Computed values

Q: What does DFT (r2SCAN) give for RuAl (CsCl prototype) with Al replaced by Ag at the Σ5 [001](310) STGB (solute coverage of 3.55 nm⁻²)?
A: The shortest Ag-Al distance is 2.41 Å, the shortest Ag-Ru distance is 2.73 Å, the shortest Ag-Ag distance is 2.98 Å, the Bader charge of the Ag solute is -0.50 e and the expansion normal to the boundary, relative to the clean one is 0.05 Å.